Within r²SCAN, wurtzite-kesterite Cu2ZnSiS4 is found to have an rms deviation of zinc atoms from their equilibrium positions along one axis at 0 K of 4.7 pm and an rms deviation of zinc atoms from their equilibrium positions along one axis at 300 K of 10.2 pm.

ordered GaAs0.25P0.75 (P-43m, #215) was studied in r²SCAN, where its rms deviation of phosphorus atoms from their equilibrium positions along one axis at 0 K equals 4.6 pm, its rms deviation of phosphorus atoms from their equilibrium positions along one axis at 300 K equals 7.8 pm, its rms deviation of gallium atoms from their equilibrium positions along one axis at 0 K equals 4.2 pm, its rms deviation of gallium atoms from their equilibrium positions along one axis at 300 K equals 8.4 pm, its rms deviation of arsenic atoms from their equilibrium positions along one axis at 0 K equals 3.9 pm and its rms deviation of arsenic atoms from their equilibrium positions along one axis at 300 K equals 7.8 pm.

double perovskite Ba2YSbO6 (Fm-3m) was studied in r²SCAN, where its rms deviation of oxygen atoms from their equilibrium positions along one axis at 0 K equals 6.3 pm, its rms deviation of oxygen atoms from their equilibrium positions along one axis at 300 K equals 10.3 pm, its rms deviation of yttrium atoms from their equilibrium positions along one axis at 0 K equals 3.2 pm, its rms deviation of yttrium atoms from their equilibrium positions along one axis at 300 K equals 5.7 pm, its rms deviation of antimony atoms from their equilibrium positions along one axis at 0 K equals 2.7 pm and its rms deviation of antimony atoms from their equilibrium positions along one axis at 300 K equals 4.9 pm.

Within r²SCAN, AgZn2AlS4 (I-42m) is found to have an rms deviation of silver atoms from their equilibrium positions along one axis at 0 K of 5.1 pm and an rms deviation of silver atoms from their equilibrium positions along one axis at 300 K of 14.5 pm.

Within r²SCAN, AgCu2PS4 (Pmn21, #31) is found to have an rms deviation of phosphorus atoms from their equilibrium positions along one axis at 0 K of 4.6 pm, an rms deviation of phosphorus atoms from their equilibrium positions along one axis at 300 K of 8.3 pm, an rms deviation of sulfur atoms from their equilibrium positions along one axis at 0 K of 5.1 pm, an rms deviation of sulfur atoms from their equilibrium positions along one axis at 300 K of 9.9 pm, an rms deviation of copper atoms from their equilibrium positions along one axis at 0 K of 5.4 pm and an rms deviation of copper atoms from their equilibrium positions along one axis at 300 K of 12.7 pm.

Within r²SCAN, CaWO4 (I41/a) is found to have an rms deviation of oxygen atoms from their equilibrium positions along one axis at 0 K of 5.9 pm, an rms deviation of oxygen atoms from their equilibrium positions along one axis at 300 K of 9.8 pm, an rms deviation of calcium atoms from their equilibrium positions along one axis at 0 K of 4.8 pm, an rms deviation of calcium atoms from their equilibrium positions along one axis at 300 K of 8.4 pm, an rms deviation of tungsten atoms from their equilibrium positions along one axis at 0 K of 3.1 pm and an rms deviation of tungsten atoms from their equilibrium positions along one axis at 300 K of 7.8 pm.

Within r²SCAN, chalcopyrite MgSnSb2 is found to have an rms deviation of magnesium atoms from their equilibrium positions along one axis at 0 K of 6.4 pm, an rms deviation of magnesium atoms from their equilibrium positions along one axis at 300 K of 14.1 pm, an rms deviation of tin atoms from their equilibrium positions along one axis at 0 K of 4.2 pm, an rms deviation of tin atoms from their equilibrium positions along one axis at 300 K of 12.1 pm, an rms deviation of antimony atoms from their equilibrium positions along one axis at 0 K of 4.3 pm and an rms deviation of antimony atoms from their equilibrium positions along one axis at 300 K of 12.3 pm.

Within r²SCAN, CuPt-ordered InGaP2 (R3m) is found to have an rms deviation of phosphorus atoms from their equilibrium positions along one axis at 0 K of 4.8 pm, an rms deviation of phosphorus atoms from their equilibrium positions along one axis at 300 K of 8.8 pm, an rms deviation of gallium atoms from their equilibrium positions along one axis at 0 K of 4.3 pm, an rms deviation of gallium atoms from their equilibrium positions along one axis at 300 K of 9.2 pm, an rms deviation of indium atoms from their equilibrium positions along one axis at 0 K of 4.0 pm and an rms deviation of indium atoms from their equilibrium positions along one axis at 300 K of 9.6 pm.

RaGaSiH (P3m1, #156) was studied in r²SCAN, where its rms deviation of radium atoms from their equilibrium positions along one axis at 0 K equals 3.5 pm and its rms deviation of radium atoms from their equilibrium positions along one axis at 300 K equals 9.7 pm.

Ba2ZnO3 (C2/c) was studied in r²SCAN, where its rms deviation of oxygen atoms from their equilibrium positions along one axis at 0 K equals 6.5 pm, its rms deviation of oxygen atoms from their equilibrium positions along one axis at 300 K equals 10.6 pm, its rms deviation of zinc atoms from their equilibrium positions along one axis at 0 K equals 4.1 pm, its rms deviation of zinc atoms from their equilibrium positions along one axis at 300 K equals 8.2 pm, its rms deviation of barium atoms from their equilibrium positions along one axis at 0 K equals 3.8 pm and its rms deviation of barium atoms from their equilibrium positions along one axis at 300 K equals 9.2 pm.

CaSc2Se4 (P2/m) was studied in r²SCAN, where its rms deviation of calcium atoms from their equilibrium positions along one axis at 0 K equals 5.2 pm, its rms deviation of calcium atoms from their equilibrium positions along one axis at 300 K equals 9.9 pm, its rms deviation of scandium atoms from their equilibrium positions along one axis at 0 K equals 4.7 pm, its rms deviation of scandium atoms from their equilibrium positions along one axis at 300 K equals 9.2 pm, its rms deviation of selenium atoms from their equilibrium positions along one axis at 0 K equals 4.2 pm and its rms deviation of selenium atoms from their equilibrium positions along one axis at 300 K equals 9.1 pm.

Within r²SCAN, tetragonal SrTiO3 is found to have an rms deviation of oxygen atoms from their equilibrium positions along one axis at 0 K of 5.9 pm, an rms deviation of oxygen atoms from their equilibrium positions along one axis at 300 K of 8.7 pm, an rms deviation of titanium atoms from their equilibrium positions along one axis at 0 K of 3.9 pm, an rms deviation of titanium atoms from their equilibrium positions along one axis at 300 K of 6.7 pm, an rms deviation of strontium atoms from their equilibrium positions along one axis at 0 K of 4.1 pm and an rms deviation of strontium atoms from their equilibrium positions along one axis at 300 K of 8.2 pm.

Mg4Nb2O9 (P-3c1) was studied in r²SCAN, where its rms deviation of oxygen atoms from their equilibrium positions along one axis at 0 K equals 5.3 pm, its rms deviation of oxygen atoms from their equilibrium positions along one axis at 300 K equals 7.3 pm, its rms deviation of magnesium atoms from their equilibrium positions along one axis at 0 K equals 5.0 pm, its rms deviation of magnesium atoms from their equilibrium positions along one axis at 300 K equals 7.4 pm, its rms deviation of niobium atoms from their equilibrium positions along one axis at 0 K equals 3.2 pm and its rms deviation of niobium atoms from their equilibrium positions along one axis at 300 K equals 6.0 pm.

Within r²SCAN, Fe3Al2Si3 (P-1) is found to have an rms deviation of aluminum atoms from their equilibrium positions along one axis at 0 K of 4.9 pm, an rms deviation of aluminum atoms from their equilibrium positions along one axis at 300 K of 7.3 pm, an rms deviation of silicon atoms from their equilibrium positions along one axis at 0 K of 4.5 pm, an rms deviation of silicon atoms from their equilibrium positions along one axis at 300 K of 6.3 pm, an rms deviation of iron atoms from their equilibrium positions along one axis at 0 K of 3.5 pm and an rms deviation of iron atoms from their equilibrium positions along one axis at 300 K of 5.2 pm.